Computed values

[r2SCAN] In₀.₇Er₀.₃O₁.₅/GaN stack (remark: a learned potential made the glass): insulator density = 7.320 g/cm³, insulator's optical permittivity = 4.140
[r2SCAN] amorphous P0.8Ti0.2O2.4 on Si (remark: a learned potential made the glass; this method failed its lab check): insulator density = 2.097 g/cm³, insulator's optical permittivity = 2.366
[r2SCAN] La₀.₅Sm₀.₅O₁.₀₉N₀.₂₇/Si stack (remark: a learned potential made the glass; this method failed its lab check): insulator density = 6.502 g/cm³, insulator's optical permittivity = 4.717
[r2SCAN] Zr₀.₇Y₀.₃O₁.₈₅/Si stack (remark: a learned potential made the glass; this method failed its lab check): insulator density = 5.162 g/cm³, insulator's optical permittivity = 4.233
[r2SCAN] amorphous Ti0.6Sc0.4O1.31N0.33 on Si (remark: a learned potential made the glass; this method failed its lab check): insulator density = 3.736 g/cm³, insulator's optical permittivity = 5.469
[r2SCAN] SiTiO₄/InGaP₂ stack (remark: a learned potential made the glass; this method failed its lab check): insulator density = 2.429 g/cm³, insulator's optical permittivity = 2.849
[r2SCAN] amorphous Tb0.9B0.1O1.5 on 4H-SiC (remark: a learned potential made the glass): insulator density = 7.542 g/cm³, insulator's optical permittivity = 3.738
[r2SCAN] P₀.₈B₀.₂O₁.₆₇N₀.₄₂/4H-SiC stack (remark: a learned potential made the glass): insulator density = 2.026 g/cm³, insulator's optical permittivity = 2.231
[r2SCAN] In₀.₇Ti₀.₃O₁.₆₅/4H-SiC stack (remark: a learned potential made the glass): insulator density = 5.661 g/cm³, insulator's optical permittivity = 4.396
[r2SCAN] TaYO₄/single-layer WSe₂ stack (remark: a learned potential made the glass; this method failed its lab check): insulator density = 6.546 g/cm³, insulator's optical permittivity = 3.909
[r2SCAN] La₀.₉Mg₀.₁O₁.₄₅/4H-SiC stack (remark: a learned potential made the glass): insulator density = 5.860 g/cm³, insulator's optical permittivity = 4.126
[r2SCAN] La₀.₇Lu₀.₃O₁.₀₉N₀.₂₇/GaN stack (remark: a learned potential made the glass): insulator density = 6.751 g/cm³, insulator's optical permittivity = 4.531
[r2SCAN] Si₀.₆La₀.₄O₁.₃₁N₀.₃₃/Si stack (remark: a learned potential made the glass; this method failed its lab check): insulator density = 4.180 g/cm³, insulator's optical permittivity = 3.260
[r2SCAN] Al₀.₆Hf₀.₄O₁.₂₄N₀.₃₁/SiGe₃ stack (remark: a learned potential made the glass; this method failed its lab check): insulator density = 5.978 g/cm³, insulator's optical permittivity = 3.709
[r2SCAN] Y₀.₇Si₀.₃O₁.₄₁N₀.₁₆/GaN stack (remark: a learned potential made the glass): insulator density = 4.340 g/cm³, insulator's optical permittivity = 3.483
[r2SCAN] Y₀.₈Si₀.₂O₁.₆/single-layer WSe₂ stack (remark: a learned potential made the glass; this method failed its lab check): insulator density = 4.620 g/cm³, insulator's optical permittivity = 3.504
[r2SCAN] B₀.₇Al₀.₃O₁.₅/single-layer WS₂ stack (remark: a learned potential made the glass; this method failed its lab check): insulator density = 1.957 g/cm³, insulator's optical permittivity = 2.138
[r2SCAN] amorphous Si0.5Zr0.5O1.45N0.36 on InAs (remark: a learned potential made the glass; this method failed its lab check): insulator density = 3.776 g/cm³, insulator's optical permittivity = 3.594
[r2SCAN] amorphous Si3N4 on Ge (remark: a learned potential made the glass; this method failed its lab check): insulator density = 2.773 g/cm³, insulator's optical permittivity = 3.871
[r2SCAN] amorphous GaLaO3 on monolayer WSe2 (remark: a learned potential made the glass; this method failed its lab check): insulator density = 5.607 g/cm³, insulator's optical permittivity = 3.736
[r2SCAN] amorphous Mg0.7Zn0.3O1 on GaN (remark: a learned potential made the glass): insulator density = 3.745 g/cm³, insulator's optical permittivity = 3.266
[r2SCAN] GeO₂/single-layer WS₂ stack (remark: a learned potential made the glass; this method failed its lab check): insulator density = 3.559 g/cm³, insulator's optical permittivity = 2.553
[r2SCAN] Dy₀.₆Al₀.₄O₁.₅/InP stack (remark: a learned potential made the glass; this method failed its lab check): insulator density = 6.412 g/cm³, insulator's optical permittivity = 3.357
[r2SCAN] Hf₀.₇Al₀.₃O₁.₅₉N₀.₁₈/SiGe stack (remark: a learned potential made the glass; this method failed its lab check): insulator density = 7.595 g/cm³, insulator's optical permittivity = 4.007